DFT results

| Crystal | Space group | Theory | Remark | Static dielectric constant |
|---|---|---|---|---|
| ordered In0.5Ga0.5Se | Pmn2_1 | DFT-PBEsol | doubtful | 22.3 |